formula	case	functional	remark	result
the reaction Rh(C2H4)2(Cp)* + O* → Rh(C2H4)2* + cyclo[CH(O)CHCHCHCH]* on Rh(100)	-	r2SCAN+rVV10//rev-vdW-DF2	this method puts whole depositions too far uphill; an adsorbate's ring lies on the surface, and has nearly left its metal	ΔE_rxn (species adsorbed separately) -0.40 eV
C-for-Si substitution near the SiO2/Si3N4 interface	a-SiO2 side, 1.8 Å from interface 2, local coordination 1 N + 3 O	TASK	one site in one model; shallow levels aren't counted; includes a wider rearrangement of the stack; its depth differs with its charge	stable charge state at the VBM of amorphous Si3N4 0.00 e; thermodynamically stable charge state for EF at the a-Si3N4 CBM -2 e